Computed values

ordered InP0.5As0.5 (R3m), (0001) in-plane biaxial strain of +2% by MS1 => strain energy Es 7.861 meV/atom, average in-plane stress (tensile positive) 2.286 GPa
Ni2B (dinickel boride) (I4/mcm), +2.4% [001] uniaxial strain by PET-OMAD-S (machine-learned potential) => strain energy Es 3.919 meV/atom, stress along the uniaxial loading direction (positive for tension) 6.092 GPa
ScSnSbTe4 (R3m), +1% [0001] uniaxial strain by rVV10 => strain energy Es 0.442 meV/atom, stress along the uniaxial loading direction (positive for tension) 0.444 GPa
Na3H2At (I4/mmm), (001) in-plane biaxial strain of +1% by MS-PBEl => strain energy Es 0.866 meV/atom, average in-plane stress (tensile positive) 0.644 GPa
GaAl6BN8 (P-4m2), (001) in-plane biaxial strain of +2% by PET-OMat-S (machine-learned potential) => strain energy Es 7.601 meV/atom, average in-plane stress (tensile positive) 5.816 GPa
Ra2AuInO4 (P4/mmm), (110) in-plane biaxial strain of -0.75% by r2SCAN+D3(BJ) => strain energy Es 1.319 meV/atom, average in-plane stress (tensile positive) -1.513 GPa
AuIn3As2Te2 (P-4m2), +4.5% shear strain between [110] and [001] by PET-OMat-S (machine-learned potential) => strain energy Es 5.322 meV/atom, shear stress 1.176 GPa
Ge4SnSSe4 (R3m), +2.25% uniaxial strain along [1-100], other dimensions held by r2SCAN meta-GGA => strain energy Es 3.343 meV/atom, stress along the uniaxial loading direction (positive for tension) 1.909 GPa
Cs2Cu2Cl2IBr (Amm2), +4.5% uniaxial strain along [001] by r2SCAN meta-GGA => strain energy Es 2.902 meV/atom, stress along the uniaxial loading direction (positive for tension) 0.650 GPa
B5N3PAs (Imm2), +2.25% shear, axes [001] and [100] by r2SCAN meta-GGA => strain energy Es 3.262 meV/atom, shear stress 5.576 GPa
YSi2 (P6/mmm), +3.6% uniaxial strain along [1-100], other dimensions held by SCAN+rVV10 (remark: doubtful) => strain energy Es 3.406 meV/atom
zincblende beryllium sulfide (F-43m), +2% biaxial strain parallel to (110), zero out-of-plane strain by GGA-PBEsol => strain energy Es 8.117 meV/atom, average in-plane stress (tensile positive) 4.474 GPa
Pb2SnSSe2 (P-3m1), +1% biaxial strain in the (10-10) plane by optB86b-vdW => strain energy Es 1.401 meV/atom, average in-plane stress (tensile positive) 0.834 GPa
Cr3Si-type V3Pt, +1.5% [110] uniaxial strain by MEAM (force field) => strain energy Es 1.288 meV/atom, stress along the uniaxial loading direction (positive for tension) 1.986 GPa
CsAgAsCl6 (C2), +1% strain along [001], no Poisson relaxation by GGA-PBEsol => strain energy Es 0.162 meV/atom, stress along the uniaxial loading direction (positive for tension) 0.132 GPa
RbLi2SbBr6 (R-3), +1.6% biaxial strain parallel to (0001), zero out-of-plane strain by GGA-PBEsol => strain energy Es 1.882 meV/atom, average in-plane stress (tensile positive) 0.541 GPa